DFT results

Q: What does DFT (LDA) give for FeGeSi (space group Fmmm)?
A: The DOS near EF (about ±0.4 eV) is 0.441 states/eV per atom and the highest spin magnetic moment among all atomic sites is 1.243 Bohr magnetons.

Q: What does DFT (LDA) give for Fe2PtMn9 (space group P4/mmm) (-3% uniaxial deformation along [100])?
A: The DOS near EF (about ±0.4 eV) is 1.392 states/eV per atom, the energy relative to the unstrained structure is 9.463 meV/atom and the uniaxial stress (tension positive) is -9.062 GPa.

Q: What does DFT-PBE give for NiAs-type CrTe (space group P63/mmc) (ferromagnetic (0001) planes stacked antiferromagnetically) (remark: doubtful)?
A: The DOS near EF (about ±0.4 eV) is 0.987 states/eV per atom.

Q: What does TPSS give for Mo5B2Si (space group I4/mcm)?
A: The DOS near EF (about ±0.4 eV) is 0.622 states/eV per atom.

Q: What does DFT-PBEsol give for FeCd13 (space group C2/m)?
A: The DOS near EF (about ±0.4 eV) is 0.399 states/eV per atom, the degree of spin polarisation around EF is -23.49 % and the highest spin magnetic moment among all atomic sites is 2.128 Bohr magnetons.

Q: What does DFT-PBE give for ordered Zr0.25Ti0.75N (space group Cmmm) (+2% uniaxial deformation along [100])?
A: The DOS near EF (about ±0.4 eV) is 0.417 states/eV per atom, the energy relative to the unstrained structure is 4.895 meV/atom and the uniaxial stress (tension positive) is 7.617 GPa.

Task: estimate the rev-vdW-DF2 result for Si5C7 (space group Amm2) (0.5 GPa).
Answer: DOS near EF (about ±0.4 eV) 0.243 states/eV per atom

Q: What does DFT-PBE give for HfTa5N6 (space group P-31m) (on the lattice of Ta5MoN6)?
A: The DOS near EF (about ±0.4 eV) is 0.283 states/eV per atom.

Task: estimate the BLYP result for ordered Sn0.25Si0.75Se2 (space group Pmmm).
Answer: DOS near EF (about ±0.4 eV) 0.309 states/eV per atom

Task: estimate the DFT-PBE result for RuCoIrPtSi8 (space group Pmm2) (-2.4% (001) biaxial strain).
Answer: DOS near EF (about ±0.4 eV) 0.367 states/eV per atom

Q: What does DFT-PBEsol give for MnFeNi2 (space group P4/mmm) (-3% (001) biaxial strain, out-of-plane dimension fixed)?
A: The DOS near EF (about ±0.4 eV) is 1.028 states/eV per atom, the highest spin magnetic moment among all atomic sites is 2.475 Bohr magnetons and the average in-plane stress (tensile positive) is -14.86 GPa.

Task: estimate the optB88-vdW result for ZrTiSn2Se8 (space group P2/m) (at the lattice parameters of ZrTiSn2S8).
Answer: DOS near EF (about ±0.4 eV) 0.287 states/eV per atom

Task: estimate the DFT-PBEsol result for ZrSi5Ge6 (space group Pmm2).
Answer: DOS near EF (about ±0.4 eV) 0.178 states/eV per atom

Q: What does DFT-PBE give for Li4Au3Cu3Ge2 (space group Cm) (+1.2% (010) biaxial strain)?
A: The DOS near EF (about ±0.4 eV) is 0.315 states/eV per atom and the average in-plane stress (tensile positive) is 1.415 GPa.

Q: What does DFT-PBEsol give for MgCu2CoO4 (space group Pm)?
A: The DOS near EF (about ±0.4 eV) is 0.790 states/eV per atom and the highest spin magnetic moment among all atomic sites is 2.191 Bohr magnetons.

Q: What does DFT-PBEsol give for orthorhombic MnAl6 (+2.25% (001) biaxial strain, out-of-plane dimension fixed)?
A: The DOS near EF (about ±0.4 eV) is 0.356 states/eV per atom.

Task: estimate the LDA (VWN) result for TaPt3SSe7 (space group P3m1).
Answer: DOS near EF (about ±0.4 eV) 0.327 states/eV per atom

Task: estimate the DFT (LDA) result for WS3 (space group P-421m).
Answer: DOS near EF (about ±0.4 eV) 0.607 states/eV per atom

Q: What does revTPSS give for Nb2Mo2Ge3Si5 (space group Amm2)?
A: The DOS near EF (about ±0.4 eV) is 0.298 states/eV per atom.

Q: What does DFT-r2SCAN give for TiNb2MoCo8 (space group P-4m2) (-1% biaxial strain in the (100) plane) (remark: doubtful)?
A: The DOS near EF (about ±0.4 eV) is 1.078 states/eV per atom, the degree of spin polarisation around EF is -18.58 % and the highest spin magnetic moment among all atomic sites is 1.754 Bohr magnetons.

Q: What does LAK give for RuCo2Ni2Si10 (space group I4mm)?
A: The DOS near EF (about ±0.4 eV) is 0.259 states/eV per atom.

Q: What does DFT-PBE give for ordered PtGe0.375Si0.625 (space group Cm)?
A: The DOS near EF (about ±0.4 eV) is 0.249 states/eV per atom.

Task: estimate the DFT-PBE result for CrMn3O8 (space group C2/m) (+0.8% uniaxial deformation along [001]).
Answer: DOS near EF (about ±0.4 eV) 0.292 states/eV per atom, degree of spin polarisation around EF -44.60 %, highest spin magnetic moment among all atomic sites 2.529 Bohr magnetons, energy relative to the unstrained structure 0.170 meV/atom and uniaxial stress (tension positive) 0.759 GPa

Task: estimate the DFT-PBEsol result for Hf8C5 (space group R-3m) (+2% (0001) biaxial strain, out-of-plane dimension fixed).
Answer: DOS near EF (about ±0.4 eV) 0.410 states/eV per atom, energy relative to the unstrained structure 15.97 meV/atom and average in-plane stress (tensile positive) 8.598 GPa

Q: What does LAK give for CaLi9Co2 (space group P6/mmm)?
A: The DOS near EF (about ±0.4 eV) is 0.464 states/eV per atom, the degree of spin polarisation around EF is -30.96 % and the highest spin magnetic moment among all atomic sites is 1.941 Bohr magnetons.

Q: What does DFT (LDA) give for Hf3Zr3Al6C10 (space group P3m1)?
A: The DOS near EF (about ±0.4 eV) is 0.091 states/eV per atom.

Task: estimate the DFT-r2SCAN result for WMo2VS8 (space group Pmm2).
Answer: DOS near EF (about ±0.4 eV) 0.231 states/eV per atom

Task: estimate the DFT (LDA) result for IrGa3 (space group P42/mnm).
Answer: DOS near EF (about ±0.4 eV) 0.220 states/eV per atom

Task: estimate the DFT (LDA) result for ordered As2Se0.5S0.5 (space group P3m1).
Answer: DOS near EF (about ±0.4 eV) 0.389 states/eV per atom

Task: estimate the DFT-PBEsol result for ScFe6Ge6 (space group P6/mmm) (non-spin-polarized) (remark: doubtful).
Answer: DOS near EF (about ±0.4 eV) 1.397 states/eV per atom

Q: What does r2SCAN+D3(BJ) give for Ag3CuIn8 (space group C222) (remark: doubtful)?
A: The DOS near EF (about ±0.4 eV) is 0.297 states/eV per atom.

Task: estimate the optB88-vdW result for NbWMo2S8 (space group Pmm2) (-3% (010) biaxial strain, out-of-plane dimension fixed).
Answer: DOS near EF (about ±0.4 eV) 0.239 states/eV per atom